crystal	symmetry	theory	result
Ag2Au8Zn3	Cmmm	DFT-r2SCAN	intraband plasma frequency 6.28 eV; RMS Fermi velocity 10.3 ×10⁵ m/s; product of electrical resistivity ρ and carrier mean free path λ 13.8 ×10⁻¹⁶ Ω m²; minimum plasma frequency 5.31 eV; largest intraband plasma frequency 7.56 eV; resistivity × MFP along the best axis 10.1 ×10⁻¹⁶ Ω m²
Y4ZnSn3	Pmm2	DFT-r2SCAN	main component Vzz of the EFG tensor at Zn 2.00 ×10²¹ V/m²; asymmetry parameter of the electric field gradient at Zn 0.24; abs(CQ) for Zn 5.91 MHz; maximum zinc nuclear quadrupole resonance (NQR) frequency 1.75 MHz
TiGeSe3	Pnma	r2SCAN + spin-orbit coupling	r2SCAN gap with SOC 0.19 eV
Ni5SiTe2	I4/mmm	r2SCAN+rVV10	intraband plasma frequency 3.41 eV; RMS Fermi velocity 3.74 ×10⁵ m/s; product of electrical resistivity ρ and carrier mean free path λ 17.7 ×10⁻¹⁶ Ω m²; minimum plasma frequency 1.31 eV; largest intraband plasma frequency 4.07 eV; resistivity × MFP along the best axis 12.7 ×10⁻¹⁶ Ω m²